## beta-Cu3Ti, ε_[010] = -1%, uniaxial
r2SCAN+D3(BJ)-ATM results
density of states within about 0.2 eV of the Fermi level: 0.615 states/eV per atom
energy relative to the unstrained cell: 0.538 meV/atom
uniaxial stress, positive in tension: -1.453 GPa

## Zn3Pt3Zr2Hf in Amm2, no. 38
DFT-PBEsol results
density of states within about 0.2 eV of the Fermi level: 0.597 states/eV per atom

## Ni2BaSi in Pmmn, no. 59
SOGGA results
density of states within about 0.2 eV of the Fermi level: 0.469 states/eV per atom

## PbGe2Si2 in R3m, no. 160
DFT-HSE06 results
density of states within about 0.2 eV of the Fermi level: 0.021 states/eV per atom

## Nb4CN3 in Pmm2, no. 25
mBEEF results
density of states within about 0.2 eV of the Fermi level: 0.378 states/eV per atom

## RuMo in P-6m2, no. 187
optB88-vdW results
density of states within about 0.2 eV of the Fermi level: 0.918 states/eV per atom
mean Fermi velocity: 5.103 10⁵ m/s
Drude plasma energy (mean over directions): 7.325 eV
Drude plasma energy (in the basal plane): 7.643 eV
Drude plasma energy (along c): 6.642 eV
resistivity times mean free path, ρλ (mean over directions): 5.851 10⁻¹⁶ Ω m²

## WVP2 in P-3m1, no. 164
DFT-PBEsol results
density of states within about 0.2 eV of the Fermi level: 0.439 states/eV per atom
mean Fermi velocity: 4.241 10⁵ m/s
shear modulus (Hill average): 158.3 GPa
Young's modulus (Hill average): 384.1 GPa
elastic constant C11: 343.7 GPa
elastic constant C12: 114.6 GPa

## molybdenum diarsenide (MoAs2) in C2/m, no. 12, (001) plane strained biaxially by +1.6%
DFT (LDA) results
density of states within about 0.2 eV of the Fermi level: 0.415 states/eV per atom

## L12 SnPt3 in Pm-3m, no. 221
DFT-PBEsol results
density of states within about 0.2 eV of the Fermi level: 0.306 states/eV per atom
mean Fermi velocity: 3.082 10⁵ m/s

## HfCoCuAl in Pmm2
DFT-r2SCAN results
density of states within about 0.2 eV of the Fermi level: 0.625 states/eV per atom
mean Fermi velocity: 3.748 10⁵ m/s
Drude plasma energy (mean over directions): 4.458 eV
resistivity times mean free path, ρλ (mean over directions): 11.14 10⁻¹⁶ Ω m²

## Ba2Zn2GeSn in P-6m2, no. 187
WC results
density of states within about 0.2 eV of the Fermi level: 0.235 states/eV per atom

## Zr3B4 in Immm, no. 71
r2SCAN+D3(BJ)-ATM results
density of states within about 0.2 eV of the Fermi level: 0.435 states/eV per atom